1. CrRh$_4$, (110)-oriented slab, about 13 Å thick ({210} on the underlying cubic axes), with Cu for the outermost Rh: r²SCAN density of electronic states g(E) within roughly 0.2 eV on either side of the Fermi level 1.006 states/eV per atom, spin polarization P close to the Fermi level 25.40 %, maximum site-projected spin moment 3.081 μ_B
2. TaCo4Al5 (space group P4/mmm), (101) surface, 8.3 Å film: r²SCAN avg. NN distance r$_{NN}$ 2.406 Å, vertical distance between the film's topmost and bottommost nuclei 7.641 Å, smallest interatomic separation 2.316 Å
3. Co$_2$Ni$_3$Al$_2$(100) (space group C2/m), 7.5 Å film: HISS (remark: doubtful: the cells may be in different spin or electronic states, so their differences needn't come from the stated change) maximum site-projected spin moment 2.214 μ_B
4. BaCu2In (space group P63/mmc): MACE-MPA-0 (machine-learned potential) lowest zone-centre optic mode frequency (negative when imaginary) 36.55 cm-1